transition-state theory on RPBE with PBEsol's prefactor run on isolated Cu adatom on Ta(110) with 25% Cr in the top layer (remark: not checked against measurements; the added element's arrangement is assumed) finished: jump rate per path along the easiest diffusion direction at 25 °C = 7600 s⁻¹, jump rate per path along the easiest diffusion direction at 100 °C = 370000 s⁻¹, jump rate per path along the easiest diffusion direction at 250 °C = 3.2e+07 s⁻¹, jump rate per path along the easiest diffusion direction at 400 °C = 3.7e+08 s⁻¹